First-principles data

Task: estimate the r²SCAN+U result for MgZn7Ni8O16 in R-3m, no. 166.
Answer: mean atomic volume 9.4 Å^3/atom

Task: estimate the r2SCAN result for a (110)-oriented surface of Ba6ThO8 in Fm-3m, no. 225.
Answer: γ_surf 0.69 J/m²

Task: estimate the r2SCAN result for ZrNiAu in I4mm.
Answer: mean atomic volume 16.6 Å^3/atom

Q: What does the study of adsorption in HSE06 (starting from r²SCAN's structures) give for a (110)-oriented surface of Sn3Se4 in Pbam, no. 55 (slab: large)?
A: The CO adsorption energy (HSE06) is 0.00 eV.